{"formula": "amorphous Al2O3 with 7.2 OH groups/nm²", "case": "C atom (bonded to 3 H and Hf) of intact adsorbed Hf(MeCp)2Me(OMe), coverage 0.45 per nm²", "xc": "PBEsol ΔSCF on r²SCAN+rVV10 geometries", "remark": "not checked against measurements; one small patch, and a learned potential made the glass; the surface is metastable, as it has a lower form; a bond of the surface opens", "core-level C 1s binding-energy shift (relative to C bonded to 3 H and Hf in gaseous Hf(MeCp)2Me(OMe)) [eV]": -0.50}